Simulation summary

[HSE06] C interstitial near the 4H-SiC(11-20)/nitrided SiO₂ interface, 7.3 Å deep in the 4H-SiC at interface 2, +2 charge state bonded to 1 C + 2 Si, -2 charge state bonded to 1 C + 3 Si (remark: one site in one model; this method missed its lab check): ε(+2/+1) − E_VBM, 4H-SiC = 0.88 eV, energy of the 4H-SiC CBM above the +2/+1 transition level = 2.26 eV, trap energy ET − EV for the +2/+1 transition, with respect to the a-SiO₂ valence band = 3.47 eV, EC − Et (+2/+1, a-SiO₂) = 4.00 eV, ε(+1/0) − E_VBM, 4H-SiC = 1.53 eV, energy of the 4H-SiC CBM above the +1/0 transition level = 1.61 eV